crystal & space group & method & shear modulus G [GPa] & Young modulus [GPa] \\
\hline
CoAl2 & Fd-3m & r2SCAN meta-GGA & 85 & 212 \\
hexagonal CdCsAs & P6$_{3}$/mmc, hexagonal & r2SCAN+rVV10 & 19 & 47 \\
tetragonal SnCuNi$_{4}$CsS$_{2}$ & P4/mmm, tetragonal & r2SCAN+rVV10 & 37 & 96 \\
CaFeO3 & Pnma & r2SCAN+U & 89 & 227 \\
tetragonal Ru$_{2}$NdP$_{2}$ & I4/mmm, tetragonal & r2SCAN meta-GGA & 65 & 158 \\
cubic Pt$_{9}$Ru$_{3}$Mg$_{4}$ & Pm$\bar{3}$m, cubic & r2SCAN meta-GGA & 86 & 226 \\
orthorhombic Sc$_{3}$CsO$_{5}$ & Cmcm, orthorhombic & r2SCAN meta-GGA & 34 & 90 \\
Ca5(HAsO4)2(AsO4)2·4H2O & C2/c & r2SCAN meta-GGA & 29 & 74 \\